DFT results

Calculations on BaCuZn$_{3}$ in Pm$\bar{3}$m with LDA+SOC yield a density of states within about 0.2 eV of the Fermi level of 0.612 states/eV per atom.
With LDA, we obtain for Ti3Co3RuAl in C2221 (remark: doubtful: the smearing may have much effect on the result) a largest spin moment on one atom of 0.001 μB.
With r2SCAN, we obtain for LaTaN$_{2}$O in P2$_{1}$/c (remark: doubtful) a hole mass (harmonic mean over directions) of 2.790 m_e.
With LDA, we obtain for CoIn$_{8}$ in P$\bar{6}$2m (+1.5% biaxial strain in the (0001) plane) a density of states within about 0.2 eV of the Fermi level of 0.464 states/eV per atom.